DFT results

PET-OMat-S (machine-learned potential) gives NbGa3 [#139] (+1.5% (001) biaxial strain) an energy relative to the unstrained cell of 7.125 meV/atom and a mean in-plane stress, positive in tension of 4.490 GPa.
MACE-MPA-0 (machine-learned potential) gives AuCd-type MoPt (+2.25% (010) biaxial strain) an energy relative to the unstrained cell of 24.93 meV/atom and a mean in-plane stress, positive in tension of 11.05 GPa.
PBE predicts that rhombohedral GeTe (-1% (0001) biaxial strain) has an energy relative to the unstrained cell of 1.740 meV/atom and a mean in-plane stress, positive in tension of -0.909 GPa.
PET-OMAD-S (machine-learned potential) gives calcite (CaCO3) (+0.8% (0001) biaxial strain) an energy relative to the unstrained cell of 0.651 meV/atom and a mean in-plane stress, positive in tension of 1.054 GPa.
PBE predicts that greenockite (CdS) (+0.5% (0001) biaxial strain) has an energy relative to the unstrained cell of 0.031 meV/atom and a mean in-plane stress, positive in tension of 0.466 GPa.
PET-OMat-S (machine-learned potential) predicts that nickeline (NiAs) [P63/mmc] (+1% biaxial strain in the (0001) plane) has an energy relative to the unstrained cell of 1.798 meV/atom and a mean in-plane stress, positive in tension of 1.932 GPa.
PBEsol gives Cu2O [#224] ([001] axis strained uniaxially by +1.5%) an energy relative to the unstrained cell of 0.205 meV/atom and a uniaxial stress, positive in tension of 0.360 GPa.
PBEsol+D3 predicts that ZnAl2O4 spinel [Fd-3m] (+2.4% uniaxial strain along [001]) has an energy relative to the unstrained cell of 3.061 meV/atom and a uniaxial stress, positive in tension of 4.423 GPa.
PET-OMAD-S (machine-learned potential) predicts that zinc-blende AlP [#216] (+3% (001) biaxial strain) has an energy relative to the unstrained cell of 12.75 meV/atom and a mean in-plane stress, positive in tension of 3.273 GPa.
LDA predicts that alpha-BeSO4 (-2% (001) biaxial strain) has an energy relative to the unstrained cell of 1.907 meV/atom and a mean in-plane stress, positive in tension of -0.906 GPa.
SevenNet-0 (machine-learned potential) predicts that B2NP [#122] (+0.5% (110) biaxial strain) has an energy relative to the unstrained cell of 0.420 meV/atom and a mean in-plane stress, positive in tension of 1.590 GPa.
vdW-DF2 predicts that CaC2-type BaO2 (-1.2% (001) biaxial strain) has an energy relative to the unstrained cell of 2.809 meV/atom and a mean in-plane stress, positive in tension of -2.123 GPa.
PET-OMat-S (machine-learned potential) predicts that rhombohedral Al4C3 ([0001] axis strained uniaxially by +2.25%) has an energy relative to the unstrained cell of 5.866 meV/atom and a uniaxial stress, positive in tension of 7.047 GPa.
GFN1-xTB (tight binding) predicts that RuO2 [P42/mnm] (+1.5% uniaxial strain along [110]) has an energy relative to the unstrained cell of 1.911 meV/atom and a uniaxial stress, positive in tension of 3.012 GPa.
EAM (force field) predicts that delta-Al3Ni2 (+3% axial strain along [0001] at fixed cross-section) has an energy relative to the unstrained cell of 5.140 meV/atom and a uniaxial stress, positive in tension of 3.384 GPa.
MEAM (force field) predicts that rock-salt NbC [Fm-3m] (+1.5% uniaxial strain along [001], other dimensions held) has an energy relative to the unstrained cell of 4.334 meV/atom and a uniaxial stress, positive in tension of 7.604 GPa.